Formula, System, Method, Remark, Isotropic part of the ¹³⁹La hyperfine tensor [MHz], Lanthanum-139 axial hyperfine parameter b (with A∥ = a + 2b) [MHz]
hexagonal La2O3, "Sc substituting for La, charge -1, spin 1/2, about Cs symmetry, nucleus: La with 7 O at 2.36 to 2.84 Å, 5.34 Å from the atom with the most spin", PBEsol on HSE06 geometries, "hardly checked against measurements for such a metal; the cell is far too small for this state; the orbital term is left out, and may be large; the isotropic part lacks core polarization", -3.00, 3.94